Compound, Space group, Theory, Minimum swap energy ΔE_swap over pairs of unlike atoms [eV]
In3TeSe3, #148, r2SCAN+rVV10, 2.58